{"formula": "HfN4Ti2Zr", "sg": "#166", "case": "Ta on the Hf site, 1 in 4", "xc": "rev-vdW-DF2", "density of states within about 0.4 eV of the Fermi energy [states/eV per atom]": 0.390}
{"formula": "MoV6W", "sg": "#38", "case": "neutral vanadium vacancy (site 2 of 4), 32-atom cell", "xc": "HSE", "density of states within about 0.4 eV of the Fermi energy [states/eV per atom]": 0.989}
{"formula": "ZrMoSi4C6", "sg": "Pmm2", "case": "Nb substituting for Zr, 1 in 4", "xc": "r²SCAN", "density of states within about 0.4 eV of the Fermi energy [states/eV per atom]": 0.210}
{"formula": "CHfN3Ti3", "sg": "#38", "xc": "r²SCAN", "density of states within about 0.4 eV of the Fermi energy [states/eV per atom]": 0.360}
{"formula": "Al2Cu3Ni", "sg": "#156", "case": "Zn on the Al site (site 1 of 4), 8.33% Zn", "xc": "GGA-PBEsol", "remark": "doubtful: the cells may be in different spin or electronic states, so their differences needn't come from the stated change", "density of states within about 0.4 eV of the Fermi energy [states/eV per atom]": 0.519, "total magnetic moment per cell [Bohr magnetons]": 0.502}
{"formula": "AsBi2Se", "sg": "#166", "xc": "LAK", "density of states within about 0.4 eV of the Fermi energy [states/eV per atom]": 0.538}
{"formula": "Ga7PdY2", "sg": "#99", "xc": "HSEsol", "density of states within about 0.4 eV of the Fermi energy [states/eV per atom]": 0.237}
{"formula": "MnB", "sg": "I41/amd", "xc": "r²SCAN", "density of states within about 0.4 eV of the Fermi energy [states/eV per atom]": 0.367, "spin polarization around the Fermi energy [%]": 10.35, "largest atomic spin magnetic moment [Bohr magnetons]": 2.264}